| crystal | symmetry | case | theory | remark | result | observed |
|---|---|---|---|---|---|---|
| KLiNb2O6 | No. 146 | - | PBE | without LO-TO splitting | top optical phonon 889 cm⁻¹ | - |
| Ti3MoCN | No. 44 | -1.5% uniaxial strain along [010] | r2SCAN | - | volume 12.7 Å³ per atom | - |
| rhombohedral AlBiO3 | No. 161 | - | PBEsol | - | density 8.573 g/cm³; mean distance to the nearest neighbour 1.974 Å; lattice constant a 5.363 Å; lattice constant c 13.25 Å; mean distance from the Al site to its 6 nearest neighbours 1.923 Å | density = 8.201 g/cm³ (perovskite, from unit-cell volume), a = 5.375, c = 13.393 Å (trigonal) |
| GaSbSeTe2 | - | sheet | r2SCAN | - | theoretical smallest direct gap 1.152 eV | - |